Simulation summary

willemite-II silicon nitride (I-43d), neutral nitrogen vacancy (V_N), in the silicon-rich limit, using a cell of 28 atoms | rSCAN (remark: doubtful: it includes the strain energy of another functional's geometry) | formation enthalpy 3.8 eV
SnPt₃S₄Se₄ (P2/m), neutral sulfur vacancy (V_S) (site 2 of 2), 24-atom supercell, elemental reference states | PBE (remark: doubtful: it includes the strain energy of another functional's geometry) | formation enthalpy 1.8 eV